{"compound": "MoP2", "space_group": "C2/m", "method": "LAK", "density of states within about 0.4 eV of the Fermi energy [states/eV per atom]": 0.233}